1. VNiP (space group F-43m), (110) surface, 5.7 Å film: GGA-PBEsol calculated band gap 0.0 eV
2. SnGeSi4O12 (space group C222, orthorhombic): GGA-PBEsol density 2.964 g/cm³, mean distance to the nearest neighbour 1.642 Å, lattice constant a 5.181 Å, lattice constant b 9.229 Å, lattice constant c 11.62 Å, mean distance from Ge to its 4 nearest neighbours 1.737 Å